First-principles data

Calculations on orthorhombic SnSiO4 in P2_12_12 with DFT-LDA (remark: doubtful: it includes the strain energy of another functional's geometry) yield a formation energy of -2.40 eV per atom.